First-principles data

crystal  symmetry  functional  result
Sr4P2Se  Fd-3m  r2SCAN+rVV10  average Bader volume per Sr atom 23.7 Å^3; average Bader volume per P atom 49.6 Å^3; average Bader volume per Se atom 63.6 Å^3
Ag5RhBr12  C2/m  r2SCAN+rVV10  silver 4d occupation number per atom 9.7; mean energy of the filled silver 4d states measured from the Fermi level -3.11 eV; rhodium 4d occupation number per atom 7.8; mean energy of the filled rhodium 4d states measured from the Fermi level -2.53 eV; bromine 4p occupation number per atom 5.3; mean energy of the filled bromine 4p states measured from the Fermi level -2.53 eV
CsKSiSe3  C2/m  r2SCAN+rVV10  conduction-band effective mass at 19° from [101] 0.64 mₑ; electron m* (∥ b) 0.76 mₑ; conduction-band effective mass at 3° from [10−1] 3.2 mₑ
RaU2O7  I41/amd  r2SCAN meta-GGA  E_form -3.37 eV/atom